DFT results

With PBE0, we obtain for RbTcF4 [C2/c, #15] a net magnetic moment of 0.00 μB/atom. Calculations on Cs2FeH5 [C2/m, #12] with DFT (r2SCAN) yield a volume of 17.7 Å³/atom. Calculations on Li3TcO4 [Cmmm] with DFT (r2SCAN) yield a net magnetic moment of 0.00 μB/atom. With DFT (r2SCAN), we obtain for Hf2SnO6 [P2_1/c, #14] a net magnetic moment of 0.00 μB/atom. With r2SCAN with spin-orbit coupling in second variation, we obtain for KMnAs [P4/nmm, #129] an anisotropy constant K in r2SCAN of 0.50 MJ/m³, an anisotropy energy per magnetic atom in r2SCAN of 0.229 meV and an orbital moment of the most magnetic atom in r2SCAN of 0.012 μB. Calculations on Ba5Sb3Cl [P6_3/mcm, #193] with DFT (PBE) yield a density of 5.14 g/cm³, an energy above competing phases of -49 meV/atom and a cohesive energy of 3.48 eV/atom. With DFT (r2SCAN), we obtain for Cs2Hg3Te4 [P4_2/mcm, #132] a density of 6.50 g/cm³. Calculations on full-Heusler Li2TlBi with DFT (PBE) yield a density of 7.67 g/cm³, an energy above competing phases of -8 meV/atom, a cohesive energy of 2.32 eV/atom and a states at Fermi level of 0.011 per eV per atom.